Computed values

At the r2SCAN level, C40 TaSi₂ shows an RMS Fermi velocity v_F,rms of 4.91 10⁵ m/s. According to r2SCAN, D022 VAl₃ [I4/mmm] has an RMS Fermi velocity v_F,rms of 1.95 10⁵ m/s. At the r2SCAN level, ZrRuSi [P6̄2m] shows an RMS Fermi velocity v_F,rms of 4.92 10⁵ m/s. According to r2SCAN, Ti₂TaSi [I4̄] has an RMS Fermi velocity v_F,rms of 1.55 10⁵ m/s. According to r2SCAN, D03 Fe₃Si has an RMS Fermi velocity v_F,rms of 4.95 10⁵ m/s and a majority-minus-minority spin difference in the squared Drude plasma frequency Δ(ω_p²) of 21.2 eV². According to r2SCAN, LiRuPdGe [Pnma] has an RMS Fermi velocity v_F,rms of 5.64 10⁵ m/s and a largest plasma frequency divided by the smallest of 1.17. At the r2SCAN level, NaTaNbSe₄ [P3m1] shows an RMS Fermi velocity v_F,rms of 3.01 10⁵ m/s and an average plasma frequency parallel to the layers calculated with r2SCAN of 2.72 eV. At the r2SCAN level, ZrNi₄P₂ [P4₂/mnm] shows an RMS Fermi velocity v_F,rms of 2.45 10⁵ m/s. At the r2SCAN level, ordered Ta₀.₅Nb₀.₅B₂ [Cmcm] shows an RMS Fermi velocity v_F,rms of 8.67 10⁵ m/s. At the r2SCAN level, Mo₂MnRh₃ [P4/mmm] shows an RMS Fermi velocity v_F,rms of 5.12 10⁵ m/s. At the r2SCAN level, W₂MoMn₃B₄ [Amm2] shows an RMS Fermi velocity v_F,rms of 2.55 10⁵ m/s. At the r2SCAN level, Lu₃Ni₂Ge₃ [Cmcm] shows an RMS Fermi velocity v_F,rms of 4.19 10⁵ m/s.